Compound	Space group	Theory	Remark	Magnetic moment per atom [μ_B/atom]
PdSBrCl	P-1	r2SCAN+rVV10	-	0.00
orthorhombic YThTe₄I	Amm2	r2SCAN+rVV10	-	0.00
B2 TiCo	Pm-3m	r²SCAN	-	0.45
orthorhombic AgSnSbSe₃	Pmn2₁	r²SCAN	-	0.00
chalcopyrite CdGeP2	I-42d	HSE06	-	0.00
orthorhombic K₃NbWO₇	Cmc2₁	r2SCAN+rVV10	-	0.00
monoclinic ZnBe₄S₅	Cm	HSE06	-	0.00
orthorhombic LiAlSiSe₄	I222	r2SCAN+rVV10	-	0.00
orthorhombic MgPtAl₂	Cmcm	r²SCAN	-	0.00
hexagonal LaBeB	P6̄m2	r²SCAN	-	0.05
cubic RhH	Fm3̄m	r²SCAN	-	0.36
cubic Ti₁₄OsSb	Pm3̄m	r²SCAN	-	0.13
cubic Cs₃AsO₄	I4̄3m	r²SCAN	-	0.00
NiPdCu2	Fm-3m	r²SCAN	the magnetic order is undecided	0.00
hexagonal Ba₃Pt₃Si	P6̄2m	r²SCAN	-	0.00
trigonal Li₃Sn₃AsP₂	P31m	r²SCAN	-	0.00